{"compound": "PaNS", "space_group": "P4/nmm", "method": "r²SCAN", "conduction-band density-of-states effective mass [m0]": 0.95, "NC (300 K) [cm⁻³]": 2.3e+19, "spacing of the two lowest CBs [eV]": 0.50, "effective mass of a hole (m*h) [m0]": 0.29, "hole DOS mass mdh [m0]": 0.48, "300 K effective density of valence-band states NV [cm⁻³]": 8.3e+18}
{"compound": "AgCd2InS4", "space_group": "I-42m", "method": "r²SCAN+rVV10", "bulk modulus K [GPa]": 63}
{"compound": "Dy2Cu(SO4)2(TeO3)2", "space_group": "P-1", "method": "r²SCAN+U", "Dy 5d PDOS per atom integrated over occupied states": 1.1, "DOS-weighted average of E − E_VBM over occupied Dy 5d states [eV]": -3.61, "Cu 3d PDOS per atom integrated over occupied states": 9.2, "DOS-weighted average of E − E_VBM over occupied Cu 3d states [eV]": -2.90, "Te 5s PDOS per atom integrated over occupied states": 1.4, "DOS-weighted average of E − E_VBM over occupied Te 5s states [eV]": -7.82}
{"compound": "BaLaCuO3", "space_group": "Cmcm", "method": "r²SCAN", "remark": "elastically unstable", "ρ [g/cm^3]": 5.65}
{"compound": "NaInSn2Br6", "space_group": "P1", "method": "r²SCAN+rVV10", "average Bader volume of Na [Å3]": 10.1, "average Bader volume of In [Å3]": 32.6, "average Bader volume of Sn [Å3]": 27.9, "average Bader volume of Br [Å3]": 39.1}
{"compound": "NaCrGe2O6", "space_group": "C2/c", "method": "r²SCAN+U shifted to the HSE06 gap", "refractive index (589 nm, 8° from c)": 1.82, "RI at 589 nm (along b)": 1.84, "refractive index at 589 nm nearly parallel to a*": 1.86}
{"compound": "SrCa3Ga2", "space_group": "Pmc21", "method": "r²SCAN", "intensity reflection coefficient at 450 nm [%]": 56, "intensity reflection coefficient at 550 nm [%]": 58, "intensity reflection coefficient at 633 nm [%]": 54, "intensity reflection coefficient at 650 nm [%]": 54}
{"compound": "Ni2Rh2Zn3", "space_group": "C2/m", "method": "r²SCAN", "energy width ΔE of the hyperbolic window [eV]": 0.00, "mean ε2 over 800–2500 nm (interband only, no Drude term)": 49}
{"compound": "high carnegieite (NaAlSiO4)", "method": "r²SCAN", "calculated Eg^dir [eV]": 5.22}
{"compound": "EuSbO2I", "space_group": "Cmcm", "method": "r²SCAN", "cell volume per atom [A^3/atom]": 21.9}
{"compound": "MnNi3", "space_group": "I4/mmm", "method": "r²SCAN", "shortest Mn–Ni bond length [Å]": 2.51, "dNN(Ni–Ni) [Å]": 2.51}
{"compound": "CaLa2Au2", "space_group": "P4/mbm", "method": "r²SCAN", "remark": "elastically unstable", "elastic constant C11 [GPa]": 57.9, "elastic constant C12 [GPa]": 60.7, "elastic constant C13 [GPa]": 44.4, "elastic constant C33 [GPa]": 70.5, "elastic constant C44 [GPa]": 17.0, "elastic constant C66 [GPa]": 15.5}
{"compound": "Ba4Bi3F17", "space_group": "P1", "method": "r²SCAN", "formation enthalpy [eV/atom]": -3.45}
{"compound": "Hf4PdAl", "space_group": "I422", "method": "r²SCAN", "calculated band gap Eg [eV]": 0.00}
{"compound": "Sc4MgRu3", "space_group": "P4/mmm", "method": "r²SCAN", "optical dielectric constant (real part, 633 nm)": 1.5, "ε2 at 633 nm": 16}
{"compound": "CsSm2Ag3Te5", "space_group": "Cmcm", "method": "r²SCAN+rVV10", "me* along a [m0]": 0.24, "electron mass parallel to the c-axis [m0]": 1.3, "electron effective mass along the b axis [m0]": 1.5}